First-principles data

scheelite-type strontium molybdate(VI) (space group #88) by HSE (remark: the highest of several in any direction) -> longitudinal optical phonon frequency at the Γ point 942 cm-1
NaCl-type argentous fluoride by rVV10 (remark: the same as its TO mode, since it is a metal in this method) -> longitudinal optical phonon frequency at the Γ point 187 cm-1; vs observed: zone-centre LO phonon = 9.6 THz (NaCl structure)
cubic europous fluoride by LDA (remark: the same as its TO mode, since it is a metal in this method) -> longitudinal optical phonon frequency at the Γ point 196 cm-1; vs observed: zone-centre LO phonon = 347 cm⁻¹ (fluorite, 298 K)
barium orthovanadate (space group #166) by GGA-PBE (remark: the highest of several in any direction) -> longitudinal optical phonon frequency at the Γ point 902 cm-1